Calculated properties

BaSrB2Se5 (P1, no. 1), using the BaSrB2S5 cell parameters by DFT-HSE06 => calculated smallest direct gap 2.709 eV